trigonal ZrSiC2 (space group P3m1), P3m1 order with 12% unlike pairs | PBEsol | total energy with respect to the P63mc-ordered phase: -92.66 meV atom⁻¹
trigonal HgMgSe2 (space group P3m1), P3m1 order with 12% unlike pairs | SevenNet-l3i5 (machine-learned potential) | total energy with respect to the P63mc-ordered phase: -18.57 meV atom⁻¹